At the r2SCAN+rVV10 level, orthorhombic Sr2CaAs2 in Ibam, #72 (temp. 600 K) shows a phonon frequency at 50% of cumulative κ_lat (grain size 100 nm) of 79 cm^-1 and a phonon frequency at 90% of cumulative κ_lat (grain size 100 nm) of 215 cm^-1.
At the r2SCAN level, tetragonal LiBeP in P4/nmm, #129 (temp. 600 K) shows a phonon frequency at 50% of cumulative κ_lat (grain size 100 nm) of 152 cm^-1 and a phonon frequency at 90% of cumulative κ_lat (grain size 100 nm) of 312 cm^-1.
At the r2SCAN level, monoclinic Ba2Gd2Si4O13 in C2/c, #15 (temp. 300 K) shows a phonon frequency at 50% of cumulative κ_lat (grain size 100 nm) of 57 cm^-1 and a phonon frequency at 90% of cumulative κ_lat (grain size 100 nm) of 292 cm^-1.
According to r2SCAN+rVV10, tetragonal HgZnSe2 in P-4m2, #115 (temp. 300 K) has a phonon frequency at 50% of cumulative κ_lat (grain size 100 nm) of 55 cm^-1 and a phonon frequency at 90% of cumulative κ_lat (grain size 100 nm) of 107 cm^-1.
According to r2SCAN+rVV10, monoclinic CrPS4 in C2/m, #12 (temp. 600 K) has a phonon frequency at 50% of cumulative κ_lat (grain size 100 nm) of 62 cm^-1 and a phonon frequency at 90% of cumulative κ_lat (grain size 100 nm) of 185 cm^-1.
According to r2SCAN, tetragonal ScSnNbO6 in P42nm, #102 (temp. 600 K) has a phonon frequency at 50% of cumulative κ_lat (grain size 100 nm) of 99 cm^-1 and a phonon frequency at 90% of cumulative κ_lat (grain size 100 nm) of 253 cm^-1.
At the r2SCAN+U level, trigonal Cr4V2O9 in P-3c1, #165 (temp. 300 K) shows a phonon frequency at 50% of cumulative κ_lat (grain size 100 nm) of 137 cm^-1 and a phonon frequency at 90% of cumulative κ_lat (grain size 100 nm) of 281 cm^-1.
At the r2SCAN level, rhombohedral SrAl2As2O7 in R32, #155 (temp. 600 K) shows a phonon frequency at 50% of cumulative κ_lat (grain size 100 nm) of 67 cm^-1 and a phonon frequency at 90% of cumulative κ_lat (grain size 100 nm) of 280 cm^-1.
At the r2SCAN level, trigonal Na2PtC2 in P-3m1, #164 (temp. 300 K) shows a phonon frequency at 50% of cumulative κ_lat (grain size 100 nm) of 83 cm^-1 and a phonon frequency at 90% of cumulative κ_lat (grain size 100 nm) of 589 cm^-1.
At the r2SCAN+rVV10 level, tetragonal MnInAlSe4 in I-4, #82 (temp. 300 K) shows a phonon frequency at 50% of cumulative κ_lat (grain size 100 nm) of 41 cm^-1 and a phonon frequency at 90% of cumulative κ_lat (grain size 100 nm) of 84 cm^-1.
At the r2SCAN level, cubic Ru2TiGe in Fm-3m, #225 (temp. 600 K) shows a phonon frequency at 50% of cumulative κ_lat (grain size 100 nm) of 147 cm^-1 and a phonon frequency at 90% of cumulative κ_lat (grain size 100 nm) of 226 cm^-1.
According to r2SCAN, YAgHfS4 in Imma (at 300 K) has a phonon frequency at 50% of cumulative κ_lat (grain size 100 nm) of 41 cm^-1 and a phonon frequency at 90% of cumulative κ_lat (grain size 100 nm) of 170 cm^-1.